{"compound": "(1 1 0)-oriented MgAg2Cd surface", "space_group": "#225", "system": "9.3 Å thin film", "method": "PBEsol", "average nearest-neighbor distance ⟨dNN⟩ [Å]": 2.835, "height difference between the highest and lowest nuclei in the film [Å]": 7.454, "smallest interatomic separation [Å]": 2.824}
{"compound": "(1 0 0)-oriented epsilon-Au3In surface", "system": "7.2 Å thin film", "method": "PBE", "average nearest-neighbor distance ⟨dNN⟩ [Å]": 2.970, "height difference between the highest and lowest nuclei in the film [Å]": 5.198, "smallest interatomic separation [Å]": 2.930}
{"compound": "stannous sulfate (SnSO4)", "space_group": "#62", "system": "two-dimensional crystal, 2 layers thick", "method": "rev-vdW-DF2", "average nearest-neighbor distance ⟨dNN⟩ [Å]": 1.610, "vertical distance between the top and bottom atoms [Å]": 9.585, "average interlayer spacing [Å]": 4.306}
{"compound": "(1 1 0)-oriented YRuBi surface", "space_group": "#216", "system": "7.1 Å thin film", "method": "PBE", "average nearest-neighbor distance ⟨dNN⟩ [Å]": 2.760, "height difference between the highest and lowest nuclei in the film [Å]": 4.694, "smallest interatomic separation [Å]": 2.714}